Computed values

We ran r2SCAN+rVV10 on wurtzite ZnS (stress-free, uniform polarization reversal through the layered hexagonal structure) (remark: not checked against measurements) and found that its transition-state energy for polarization switching, relative to the initial polar state is 349.7 meV per formula unit. When wurtzite GaN with Mg on 12.5% of the cation sites and W on 4.17% of the cation sites (stress-free, one quasi-random Ga40Mg6W2N48 cell, lowest unconstrained path found for polarization reversal in 48 formula units) is calculated with r2SCAN meta-GGA (remark: not checked against measurements), the transition-state energy for polarization switching, relative to the initial polar state is 96.2 meV per formula unit. We ran r2SCAN+rVV10 on the polar Pca2₁ phase of Hf₀.₅Zr₀.₅O₂ with 3.12 cat.% Sc and F on 1.56% of anion sites (0 GPa, one Zr₁₆Hf₁₅ScO₆₃F quasirandom supercell, spatially uniform +P to −P switching, tetragonal pathway) (remark: not checked against measurements) and found that its transition-state energy for polarization switching, relative to the initial polar state is 63.7 meV per formula unit, its energy of the switched state relative to the initial state, with the dopant sites unchanged is 4.9 meV per formula unit and its Ps along c (ΔP/2) is 52.5 μC/cm². When polar orthorhombic (Pca21) ZrO2 with Zn on 3.12% of the cation sites and compensating vacancies on 1.56% of the O sites ((111) film at -2% biaxial strain, one quasi-random Zr31ZnO63 cell, uniform polarization reversal through the tetragonal structure) is calculated with HSE06 on r2SCAN+rVV10 geometries (remark: not checked against measurements), the transition-state energy for polarization switching, relative to the initial polar state is 22.7 meV per formula unit. We ran HSE06 on r2SCAN+rVV10 geometries on Er-doped polar orthorhombic Hf₀.₅Zr₀.₅O₂ (Pca2₁) with Er on 6.25% of cation sites and charge-compensating vacancies on 1.56% of O sites (uniform switching through the tetragonal structure, (001) film, ε_biax = -2%, one quasirandom Hf₁₅Zr₁₅Er₂O₆₃ cell) (remark: not checked against measurements) and found that its transition-state energy for polarization switching, relative to the initial polar state is 41.7 meV per formula unit. We ran DFT-LDA on wz-GaN:Mg,Ge with 8.33% Mg and 8.33% Ge as percentages of all cation sites (unstressed, one Ga₄₀Mg₄Ge₄N₄₈ SQS, +P to −P along the lowest unconstrained path located, 48 f.u. switched) (remark: not checked against measurements) and found that its transition-state energy for polarization switching, relative to the initial polar state is 110.9 meV per formula unit. When Cd-substituted wurtzite ZnS (16.7% cation-site substitution) (fully relaxed, one Zn₄₀Cd₈S₄₈ SQS, uniform switching through the layered hexagonal (P6_3/mmc) structure) is calculated with r2SCAN meta-GGA (remark: not checked against measurements), the transition-state energy for polarization switching, relative to the initial polar state is 318.9 meV per formula unit, the energy of the switched state relative to the initial state, with the dopant sites unchanged is 0.1 meV per formula unit and the Ps along c (ΔP/2) is 61.5 μC/cm². When wz-AlN:Mg,Zr with 16.7% Mg and 16.7% Zr as percentages of all cation sites ((0001) layer under equibiaxial strain of +3%, one Al₃₂Mg₈Zr₈N₄₈ special quasi-random cell, domain-wall-free polarity inversion through the h-BN-like layered structure) is calculated with r2SCAN+rVV10 (remark: not checked against measurements), the transition-state energy for polarization switching, relative to the initial polar state is 90.9 meV per formula unit, the energy of the switched state relative to the initial state, with the dopant sites unchanged is -6.0 meV per formula unit and the Ps along c (ΔP/2) is 94.2 μC/cm². When the polar Pca2₁ phase of Hf₀.₅Zr₀.₅O₂ with 3.12 cat.% Y and F on 1.56% of anion sites (0 GPa, one Zr₁₆Hf₁₅YO₆₃F quasirandom supercell, spatially uniform +P to −P switching, tetragonal pathway) is calculated with r2SCAN+rVV10 (remark: not checked against measurements), the transition-state energy for polarization switching, relative to the initial polar state is 60.4 meV per formula unit, the energy of the switched state relative to the initial state, with the dopant sites unchanged is 4.5 meV per formula unit and the Ps along c (ΔP/2) is 51.9 μC/cm². We ran r2SCAN+rVV10 on ZrO₂:(Sc,Mo) in the polar Pca2₁ phase, on 12.5% and 6.25% of cation sites respectively (stress-free, one Zr₂₆Sc₄Mo₂O₆₄ SQS, homogeneous ferroelectric reversal, oxygen shifting across the cation planes via the Pbcm phase) (remark: not checked against measurements) and found that its transition-state energy for polarization switching, relative to the initial polar state is 141.6 meV per formula unit, its energy of the switched state relative to the initial state, with the dopant sites unchanged is 0.2 meV per formula unit and its Ps along c (ΔP/2) is 71.3 μC/cm². When wurtzite AlN with Ca on 8.33% of the cation sites and Zr on 8.33% of the cation sites ((0001) film at -1% biaxial strain, one quasi-random Al40Ca4Zr4N48 cell, lowest unconstrained path found for polarization reversal in 48 formula units) is calculated with r2SCAN+rVV10 (remark: not checked against measurements), the transition-state energy for polarization switching, relative to the initial polar state is 74.6 meV per formula unit. When Cr-substituted wurtzite GaN (8.33% cation-site substitution) (fully relaxed, one Ga₄₄Cr₄N₄₈ SQS, uniform switching through the layered hexagonal (P6_3/mmc) structure) is calculated with DFT (PBEsol) (remark: not checked against measurements), the transition-state energy for polarization switching, relative to the initial polar state is 395.2 meV per formula unit and the energy of the switched state relative to the initial state, with the dopant sites unchanged is -0.1 meV per formula unit.